DFT results

Within r2SCAN-D4//ωB97X-D3(BJ), the gas-phase dissociative electron attachment e⁻ + TeCl(NMe2) → TeCl⁻ + NMe2 (remark: not checked against measurements) is found to have a 0 K thermochemical limit for the reaction of -0.45 eV. the gas-phase dissociative ionization e⁻ + CoCl2(OMe2) → CoCl2⁺ + Me2O + 2 e⁻ was studied in r2SCAN-D4//ωB97X-D3(BJ) (remark: not checked against measurements), where its 0 K thermochemical limit for the reaction equals 10.79 eV. the gas-phase ion-pair formation e⁻ + HiPr-amd → iPr-amd⁺ (rearranged) + H⁻ + e⁻ (parent molecule: N,N'-diisopropylacetamidine) was studied in r2SCAN-D4//ωB97X-D3(BJ) (remark: not checked against measurements), where its 0 K thermochemical limit for the reaction equals 8.86 eV. the gas-phase dissociative ionization e⁻ + Rh(O)H2 → RhH2 + O⁺ + 2 e⁻ was studied in PBE0-D3(BJ)//ωB97X-D3(BJ) (remark: not checked against measurements), where its 0 K thermochemical limit for the reaction equals 17.15 eV.